First-principles data

Formula	System	Functional	Remark	Result
hydroxylated hexagonal La2O3(0001), with 10.0 OH per nm²	surface O atom (bonded to 2 La, and to Ti of the adsorbate; 0.1 Å below the adsorbate-free surface's top heavy atom) beside the adsorbed product of the step O-H* + Ti(NMe2)4 → O-Ti(NMe2)3* + HNMe2, coverage 0.83 per nm²	HSE06 ΔSCF on r2SCAN+rVV10 geometries	its lab check passed, but had no case like this; one of several forms of this termination; the surface is metastable, as it has a lower form; the product may have lower forms; a little less sure, as it converged slowly	O 1s binding energy (referenced to the vacuum level of the adsorbate-free surface, calibrated to one measured line) 532.83 eV
hydroxylated wurtzite ZnO(0001), with 5.6 bridging OH per nm²	surface O atom (bonded to Zn, and to Si of the adsorbate; accepting an H bond from O; 0.6 Å above the adsorbate-free surface's top heavy atom) beside reacted SiH2I2 (split into SiH2 (on O) and 2 × I (on Zn)), coverage 0.92 per nm²	PBEsol ΔSCF on r2SCAN+rVV10 geometries	its lab check passed, but had no case like this; the slab has an unscreened polarization field; the slab's own field lowers the top's lines by roughly 0.2 eV against the substrate's; other products may be lower	O 1s binding energy (referenced to the vacuum level of the adsorbate-free surface, calibrated to one measured line) 533.89 eV; XPS chemical shift of O 1s from the substrate component 0.36 eV
hydroxylated monoclinic HfO2(001), with 7.6 bridging OH per nm²	surface O atom (bonded to 2 Hf; accepting an H bond from O; 0.7 Å below the adsorbate-free surface's top heavy atom) beside reacted HBr (split into Br (on Hf) and H (on O)), coverage 0.95 per nm²	HSE06 ΔSCF on r2SCAN+rVV10 geometries	its lab check passed, but had no case like this; other products may be lower	O 1s binding energy (referenced to the vacuum level of the adsorbate-free surface, calibrated to one measured line) 534.68 eV; XPS chemical shift of O 1s from the substrate component -0.63 eV
pristine am-Al$_2$O$_3$ surface	surface O atom (bonded to 2 Al; 3.7 Å below the adsorbate-free surface's top heavy atom) beside reacted MeOH (split into CH3O (on Al) and H (on O)), coverage 0.90 × 10¹⁴ cm⁻²	HSE06 ΔSCF on r2SCAN+rVV10 geometries	one small patch, and a learned potential made the glass; other products may be lower	O 1s binding energy (referenced to the vacuum level of the adsorbate-free surface, calibrated to one measured line) 535.47 eV; XPS chemical shift of O 1s from the substrate component -1.35 eV
bare β-Ga2O3(010)	surface O atom (bonded to H and 2 Ga; level with the adsorbate-free surface's top heavy atom) beside reacted HF (split into F (on Ga) and H (on O)), coverage 0.73 per nm²	PBEsol ΔSCF on r2SCAN+rVV10 geometries	its lab check passed, but had no case like this; the surface is metastable, as it has a lower form; other products may be lower	O 1s binding energy (referenced to the vacuum level of the adsorbate-free surface, calibrated to one measured line) 538.62 eV; XPS chemical shift of O 1s from the substrate component 2.19 eV
hydroxylated monoclinic ZrO$_2$ ($\bar{1}$11) facet with 4.5 μ-OH groups per nm²	surface O atom (bonded to 3 Zr, and to Si of the adsorbate; 0.7 Å below the adsorbate-free surface's top heavy atom) beside intact adsorbed SiCl4, coverage 0.75 × 10¹⁴ cm⁻²	PBEsol ΔSCF on r2SCAN+rVV10 geometries	its lab check passed, but had no case like this; partly dissociated, with a bond stretched by over 18%; a bond of the surface opens	O 1s binding energy (referenced to the vacuum level of the adsorbate-free surface, calibrated to one measured line) 535.59 eV; XPS chemical shift of O 1s from the substrate component 0.76 eV
W(110)/amorphous SiO$_2$/W(110) with an excess of 1.8 O atoms nm⁻²	added O atom (bonded to 6 W at 1.96 to 2.68 Å; 3.6 Å into the electrode from the electrode's outer plane) at interstitial O (3.6 Å into the electrode from the electrode's outer plane) in a stack	r2SCAN ΔSCF	atoms' shifts narrowly missed their lab check; one small model of the interface; the stack has a lower, rebuilt form	O 1s XPS peak position in binding energy (E$_F$ = 0, calibrated to one measured peak) 532.06 eV
trimethylsilylated α-cristobalite SiO$_2$(101) (2.4 OSiMe3/nm², 2.4 OH/nm²)	O atom (in a molecule with no bond to the surface; bonded to P; accepting an H bond from O) of intact adsorbed BuPO3H2, coverage 0.61 × 10¹⁴ cm⁻²	PBEsol ΔSCF on r2SCAN+rVV10 geometries	its lab check passed, but had no case like this; one of several forms of this termination	O 1s binding energy (referenced to the vacuum level of the adsorbate-free surface, calibrated to one measured line) 535.88 eV; XPS chemical shift of O 1s from the substrate component -1.34 eV
(2×2)-O_fcc/Ir(111) at θ_O = 0.25	surface O atom (bonded to Ir, and to Ti of the adsorbate; 0.8 Å above the adsorbate-free surface's top heavy atom) beside intact adsorbed TiI4, coverage 0.98 × 10¹⁴ cm⁻²	PBEsol ΔSCF on r2SCAN+rVV10 geometries	its lab check passed, but had no case like this; at best metastable, as a reacted form is lower; a bond of the surface opens	BE(O 1s) relative to the Fermi edge with single-line experimental calibration 529.71 eV
bare, unpassivated (101) surface of the anatase polymorph of TiO$_2$	O atom (bonded to C, and to Ti of the surface; accepting an H bond from O) of intact adsorbed acetylacetone (enol), coverage 0.86 × 10¹⁴ cm⁻²	HSE06 ΔSCF on r2SCAN+rVV10 geometries	-	O 1s binding energy (referenced to the vacuum level of the adsorbate-free surface, calibrated to one measured line) 537.74 eV; XPS chemical shift of O 1s from the substrate component 2.09 eV
4H-SiC(0001) surface with one OH bonded to each topmost Si atom	surface O atom (bonded to H and Si, and to Al of the adsorbate; donating an H bond to O; 0.1 Å above the adsorbate-free surface's top heavy atom) beside intact adsorbed AlMe2(OiPr), coverage 1.02 × 10¹⁴ cm⁻²	HSE06 ΔSCF on r2SCAN+rVV10 geometries	its lab check passed, but had no case like this; an idealized termination	O 1s binding energy (referenced to the vacuum level of the adsorbate-free surface, calibrated to one measured line) 537.57 eV
hydroxylated cubic bixbyite Y$_2$O$_3$(111) (3.1 bridging OH/nm²)	surface O atom (bonded to 3 Y, and to Zn of the adsorbate; 0.4 Å below the adsorbate-free surface's top heavy atom) beside the adsorbed product of the step O-H* + ZnEt2 → O-ZnEt* + C2H6, coverage 0.52 × 10¹⁴ cm⁻²	PBEsol ΔSCF on r2SCAN+rVV10 geometries	its lab check passed, but had no case like this; the product may have lower forms	O 1s binding energy (referenced to the vacuum level of the adsorbate-free surface, calibrated to one measured line) 533.17 eV; XPS chemical shift of O 1s from the substrate component 0.03 eV